First-principles data

Calculations on a neutral carbon monovacancy (next to 4 Ti and 2 W) in WTiC2 [Pmm2, No. 25] (cell size N_atoms = 32) with HSE yield a mean density of states in a window of roughly ±0.4 eV centred on E_F of 0.525 states/eV per atom.

With optPBE-vdW, we obtain for a cobalt-for-nickel substitution in Zr2NiGe2 [C2/m, No. 12] (1 out of 6) a mean density of states in a window of roughly ±0.4 eV centred on E_F of 0.544 states/eV per atom.

With GGA-PBEsol, we obtain for Y2FeIr4P3 [P-4m2, No. 115] a mean density of states in a window of roughly ±0.4 eV centred on E_F of 0.382 states/eV per atom, a spin polarisation in the vicinity of the Fermi level of 7.87 % and a maximum spin magnetic moment on a single atom of 2.242 μB.

With HSE06+D3(BJ), we obtain for a selenium-for-tellurium substitution (site 3 of 3) in 1T'-TaTe2 [C2/m, No. 12] (1 out of 18) a mean density of states in a window of roughly ±0.4 eV centred on E_F of 0.268 states/eV per atom.